Calculated properties

BaLa in #187; HSE06 hybrid DFT; calculated energy band gap 0.00 eV
GaCl in #12, +2.4% shear deformation between [100] and [010]; B3LYP; calculated energy band gap 1.69 eV
ordered Ta1.5Nb2.5Pt in #38; BEEF-vdW; calculated energy band gap 0.00 eV
ZrMnAu4 in #12; r2SCAN+rVV10; calculated energy band gap 0.00 eV
ZnHgAl in #129; optPBE-vdW; calculated energy band gap 0.00 eV
PtSnS2Se2 in #6, under 6 GPa; HSE06+D3(BJ); calculated energy band gap 0.30 eV
PGaSO6 in #149; HSE06 hybrid DFT; calculated energy band gap 2.02 eV
RbCaAt3 in #194, in the unit cell of CsCaAt3; HSE06 hybrid DFT; calculated energy band gap 3.31 eV
ZrNbW2Ge2 in #99; TM; calculated energy band gap 0.00 eV
GaB2As3 in #156; HSE06 hybrid DFT; calculated energy band gap 0.72 eV
MoPt2 in Immm, -1.5% uniaxial strain along [100]; DFT-LDA; calculated energy band gap 0.00 eV
AgIn3As2Se2 in #115; r2SCAN0; calculated energy band gap 1.26 eV